Q: What does r²SCAN+rVV10 give for the clean (110) surface of rutile-phase GeO2 following HBr adsorption to a coverage of 2.8 molecules/nm² (1.07 nm² slab cell) (remark: sensitive to the slab's thickness)?
A: The mean net atomic charge (Bader) of added H with 1 O neighbours is 0.62 e and the d(H-O), mean for added H bonded to 1 O is 0.987 Å.

Task: estimate the r²SCAN+rVV10 result for Si(111)-F surface with 3.5 nm⁻² of additional adsorbed F on top of one F per top Si atom (1.15 nm² slab cell) (remark: a rebuilt layer, which a real surface needn't reach).
Answer: mean net atomic charge (Bader) of added F with 1 Si neighbours -0.86 e and d(F-Si), mean for added F bonded to 1 Si 1.580 Å

Q: What does r²SCAN+rVV10 give for W(110), with half a layer of O in threefold hollows (2×1), after adsorbing 14.2 F per nm² (1.13 nm² cell) (remark: a rebuilt layer, which a real surface needn't reach)?
A: The mean net atomic charge (Bader) of added F with 1 W neighbours is -0.59 e and the d(F-W), mean for added F bonded to 1 W is 1.845 Å.

Q: What does r²SCAN+rVV10 give for bare buckled-dimer Ge(100), p(2×2) cell, following iodine adsorption to 12.5 × 10¹⁴ cm⁻² (1.28 nm² slab cell) (remark: a lower structure may exist; a rebuilt layer, which a real surface needn't reach)?
A: The mean net atomic charge (Bader) of added I with 1 Ge neighbours is -0.35 e and the d(I-Ge), mean for added I bonded to 1 Ge is 2.602 Å.

Task: estimate the r²SCAN+rVV10 result for GaN(10-10), starting from the clean surface, with 1.0 N per nm² each exchanged for 3 F (0.99 nm² slab cell).
Answer: mean net atomic charge (Bader) of added F with 1 Ga neighbours -0.74 e and d(F-Ga), mean for added F bonded to 1 Ga 1.752 Å

Task: estimate the r²SCAN+rVV10 result for 0.9 HCl/nm² adsorbed on hydroxylated monoclinic ZrO2(001) with an initial bridging-OH coverage of 7.5 nm⁻² (1.07 nm² slab cell).
Answer: mean net atomic charge (Bader) of added Cl with 1 Zr neighbours -0.74 e and d(Cl-Zr), mean for added Cl bonded to 1 Zr 2.608 Å

Task: estimate the r²SCAN+rVV10 result for initially pristine α-MoO3(010) with HF adsorbed at 10.8 nm⁻² (1.29 nm² slab cell) (remark: a rebuilt layer, which a real surface needn't reach; the slab may be too thin).
Answer: mean net atomic charge (Bader) of added F with 1 H neighbours -0.77 e and d(F-H), mean for added F bonded to 1 H 0.988 Å

Task: estimate the r²SCAN+rVV10 result for initially pristine α-Al2O3(1-102) after substitution of 2 Br for each of 6.6 O atoms per nm² (1.22 nm² slab cell) (remark: a rebuilt layer, which a real surface needn't reach).
Answer: mean net atomic charge (Bader) of added Br with 1 Al neighbours -0.78 e and d(Br-Al), mean for added Br bonded to 1 Al 2.251 Å

Q: What does r²SCAN+rVV10 give for AlN(10-10) with F singly capping each top Al and H singly capping each top N, after replacing 1.1 N per nm² with 3 F each (0.93 nm² slab cell) (remark: a rebuilt layer, which a real surface needn't reach)?
A: The mean net atomic charge (Bader) of added F with 2 Al neighbours is -0.94 e and the d(F-Al), mean for added F bonded to 2 Al is 1.792 Å.

Task: estimate the r²SCAN+rVV10 result for O/Rh(111) with 8.0 O atoms nm⁻² adsorbed on the originally clean surface (0.75 nm² slab cell) (remark: r2SCAN+rVV10's magnetism here may be an artefact).
Answer: mean q_Bader of added O (fcc hollow, bonded to 3 Rh) -0.74 e and average bond distance r(O–Rh) at the fcc adsorption site (added O coordinated by 3 Rh) 1.970 Å

Q: What does r²SCAN+rVV10 give for the (010) surface of NiSi (indexed in Pnma with b as the shortest axis), initially clean, following adsorption of 21.3 fluorine atoms per nm² (1.13 nm² slab cell) (remark: a rebuilt layer, which a real surface needn't reach; the starting surface has a lower form)?
A: The mean net atomic charge (Bader) of added F with 1 Si neighbours is -0.86 e and the d(F-Si), mean for added F bonded to 1 Si is 1.583 Å.